Calculated properties

DFT (r2SCAN) predicts that Ga substituting for Co (site 1 of 2) in Co4PtNi15 (P4/mmm) (25% Ga) (remark: doubtful: the cell isn't fully relaxed) has a DOS near E_F (about ±0.4 eV) of 1.012 states/eV per atom, a near-E_F spin polarization of -67.12 %, a total magnetization of the cell of 15.7 μ_B and a maximum spin magnetic moment on a single atom of 2.020 μ_B.

GAM predicts that Nb3B2 (P4/mbm) has a DOS near E_F (about ±0.4 eV) of 0.317 states/eV per atom.

DFT (r2SCAN) predicts that Co7Pd (P-6m2) has a DOS near E_F (about ±0.4 eV) of 0.776 states/eV per atom, a near-E_F spin polarization of -68.22 % and a maximum spin magnetic moment on a single atom of 1.965 μ_B.

HSE12s predicts that the Bi_Ti defect (8-fold site) in Ti5Sn3 (P6_3/mcm) (substitution level 1/20) has a DOS near E_F (about ±0.4 eV) of 0.577 states/eV per atom.

DFT (r2SCAN) gives Ti2AlC MAX phase (P63/mmc) a DOS near E_F (about ±0.4 eV) of 0.360 states/eV per atom.

hybrid DFT (HSE06) predicts that the V_Si× defect (site 4 of 7) in ordered Sn0.5Si3.5C (Cm) (periodic cell with 30 atoms) (remark: doubtful: a missing or small moment may come from starting with too little spin, or none) has a DOS near E_F (about ±0.4 eV) of 0.158 states/eV per atom.

DFT-PBEsol gives the V_Pt× defect (site 1 of 2) in TaPt (Pmma) (periodic cell with 24 atoms) a DOS near E_F (about ±0.4 eV) of 0.596 states/eV per atom.

r2SCAN+rVV10 predicts that TiTa3V8 (P3m1) has a DOS near E_F (about ±0.4 eV) of 1.198 states/eV per atom.

DFT (r2SCAN) predicts that the V_Zn× defect in ordered Mg0.5Zn0.5TiPd2 (R-3m) (periodic cell with 32 atoms) has a DOS near E_F (about ±0.4 eV) of 0.802 states/eV per atom.

MS1 gives the Nb_Pt defect in face-centered cubic Pt (with 6.25% niobium) a DOS near E_F (about ±0.4 eV) of 1.112 states/eV per atom.

hybrid DFT (HSE06) gives Mg4SbAsN (Cmcm) a DOS near E_F (about ±0.4 eV) of 0.360 states/eV per atom.

HISS predicts that the V_Y× defect (11-fold site) in Y6PdBi2 (P31m) (periodic cell with 27 atoms) has a DOS near E_F (about ±0.4 eV) of 0.806 states/eV per atom.

optB88-vdW predicts that Sr5Au2Ag (Fmmm) has a DOS near E_F (about ±0.4 eV) of 0.613 states/eV per atom.

DFT (r2SCAN) gives Ti3Cu2Pb3 (P-62m) a DOS near E_F (about ±0.4 eV) of 0.727 states/eV per atom.

DFT (r2SCAN) gives the V_Sn× defect (10-fold site) in Ni3Sn4 (R-3m) (periodic cell with 28 atoms) a DOS near E_F (about ±0.4 eV) of 0.433 states/eV per atom.

hybrid DFT (HSE06) predicts that Ba2HfTaO6 (Fm-3m) (remark: doubtful) has a DOS near E_F (about ±0.4 eV) of 0.165 states/eV per atom.